With PBEsol+DMFT, we obtain for L12 Ni3Fe in Pm-3m (+1.2% biaxial strain in the (001) plane) a largest long-lived d-shell local moment in the paramagnetic state of 2.569 μB and a largest instantaneous d-shell moment m$_{inst}$ of 2.776 μB.
Calculations on Ni$_2$Zr$_6$ON in C2/m, #12 with HSE06 yield a density of states within about 0.4 eV of the Fermi energy of 0.430 states/eV per atom and a mixing energy relative to Zr$_3$NiO and Zr$_3$NiN in the Cmcm structure of -5.417 meV atom⁻¹.
With r2SCAN, we obtain for AuNa$_4$IBrCl in P2/m, #10 a static dielectric constant ε$_0$ of 7.
With PET-OMat-S (machine-learned potential), we obtain for AgAuSn$_4$ intermetallic in P4/mmm, #123 a lowest Γ-point phonon frequency excluding acoustic modes (imaginary reported as negative) of 26.42 cm-1.
With HSE06, we obtain for the lithium lanthanum phosphide Li$_3$LaP$_2$ in P$\bar{3}$m1, #164 a calculated smallest valence-to-conduction band gap at the same k-point of 1.444 eV.
With r2SCAN, we obtain for Ga$_2$ZnSeSTe$_2$ in P1, #1 an average electronic part of the relative permittivity of 7.628 and a long-wavelength refractive index n$_∞$ averaged over polarisation directions of 2.762.
With r2SCAN, we obtain for AlB4N5 in I-4 (+4.5% biaxial strain in the (001) plane) a calculated smallest valence-to-conduction band gap at the same k-point of 5.751 eV.
With PBEsol+DMFT, we obtain for YNi2Al in P4/mmm (on the lattice of ScNi2Al) a largest long-lived d-shell local moment in the paramagnetic state of 0.052 μB, a largest instantaneous d-shell moment m$_{inst}$ of 0.974 μB and a quasi-particle mass in units of the bare band mass of 1.126.